First-principles data

C$_{13}$H$_{16}$N$_2$S [P$\bar{1}$, no. 2]
functional: r²SCAN+rVV10
mean Bader effective charge Q$_B$ of C: 0.13 e
mean Bader effective charge Q$_B$ of H: 0.07 e
mean Bader effective charge Q$_B$ of N: -1.30 e
mean Bader effective charge Q$_B$ of S: -0.11 e

ZnNiCr$_4$O$_8$ (zinc nickel chromium oxide) [Cm, no. 8]
functional: r²SCAN+U
mean Bader effective charge Q$_B$ of Zn: 1.34 e
mean Bader effective charge Q$_B$ of Ni: 1.34 e
mean Bader effective charge Q$_B$ of Cr: 1.85 e
mean Bader effective charge Q$_B$ of O: -1.26 e

Pd$_2$As$_2$O$_7$ [C2/c, no. 15]
functional: r²SCAN
mean Bader effective charge Q$_B$ of Pd: 1.03 e
mean Bader effective charge Q$_B$ of As: 2.79 e
mean Bader effective charge Q$_B$ of O: -1.09 e

Ra2GdAg5S6 [C2/m]
functional: r²SCAN
mean Bader effective charge Q$_B$ of Ag: 0.33 e
mean Bader effective charge Q$_B$ of Ra: 1.52 e
mean Bader effective charge Q$_B$ of Gd: 1.94 e
mean Bader effective charge Q$_B$ of S: -1.11 e

K2MgNp2S6 [C2/m]
functional: r²SCAN+rVV10
mean Bader effective charge Q$_B$ of K: 0.82 e
mean Bader effective charge Q$_B$ of Mg: 1.71 e
mean Bader effective charge Q$_B$ of Np: 2.05 e
mean Bader effective charge Q$_B$ of S: -1.24 e

Rh$_2$SbTe [P$\bar{6}$m2, no. 187]
functional: r²SCAN
mean Bader effective charge Q$_B$ of Rh: -0.33 e
mean Bader effective charge Q$_B$ of Sb: 0.51 e
mean Bader effective charge Q$_B$ of Te: 0.14 e

YScRuSi$_2$ (yttrium scandium ruthenium silicide) [I$\bar{4}$m2, no. 119]
functional: r²SCAN
mean Bader effective charge Q$_B$ of Y: 1.67 e
mean Bader effective charge Q$_B$ of Sc: 1.49 e
mean Bader effective charge Q$_B$ of Ru: -1.09 e
mean Bader effective charge Q$_B$ of Si: -1.04 e

CsHoS$_2$ (cesium holmium sulfide) [R$\bar{3}$m, no. 166]
functional: r²SCAN+rVV10
mean Bader effective charge Q$_B$ of Cs: 0.78 e
mean Bader effective charge Q$_B$ of Ho: 1.98 e
mean Bader effective charge Q$_B$ of S: -1.38 e